Calculations on the 119Sn Mössbauer parameters of Cu₅Sn₂S₇ (space group C2) with r2SCAN yield an isomer shift against CaSnO3 or SnO2 (Sn) of 1.72 mm/s, a quadrupole splitting (Sn) of -0.76 mm/s, a field gradient Vzz (Sn) of 9.14 ×10²¹ V/m² and a field gradient's asymmetry (Sn) of 0.05. Calculations on C₂₆H₂₄Cl₆N₂O₂Pt (space group P1̄) with r²SCAN+rVV10 shifted to the HSE06 gap yield a refractive index at long wavelengths of 1.96, an electronic permittivity of 3.86, a refractive index at 589 nm of 2.08, a birefringence at long wavelengths of 0.453, a birefringence at 589 nm of 0.564 and a Abbe number of 9.3. Calculations on BiCuO2 (space group C2/m) with r2SCAN yield an electron mass (at 24° from c) of 0.34 m_e, an electron mass (along b) of 0.36 m_e and an electron mass (at 24° from the normal to the bc plane) of 0.58 m_e. Calculations on BiAuO₃ (space group Cmcm) with r2SCAN yield a mean Bader charge (Bi) of 2.00 e, a mean Bader charge (Au) of 1.17 e and a mean Bader charge (O) of -1.06 e.